Q: What does rev-vdW-DF2 give for the reaction Mo(acac)3(g) + 9/2 HCHO(g) → Mo(s) + 9/2 C2H2(g) + 21/2 CO(g) + 21/2 H2(g) (acac: acetylacetonate) (remark: this method missed its lab check, putting depositions too far uphill)?
A: The reaction energy (electronic) is 23.09 eV, the ΔG_rxn (200 °C, each gas at 1 bar) is 6.60 eV, the ΔG_rxn (300 °C, each gas at 1 bar) is 3.76 eV and the ΔG_rxn (400 °C, each gas at 1 bar) is 0.91 eV.

Q: What does RPBE//rev-vdW-DF2 give for the reaction RuCp2(g) + 6 O3(g) → Ru(s) + 8 CO2(g) + 2 CO(g) + 5 H2(g) (remark: this method missed its lab check, putting depositions too far uphill)?
A: The reaction energy (electronic) is -42.78 eV, the ΔG_rxn (200 °C, each gas at 1 bar) is -48.55 eV, the ΔG_rxn (300 °C, each gas at 1 bar) is -49.62 eV and the ΔG_rxn (400 °C, each gas at 1 bar) is -50.68 eV.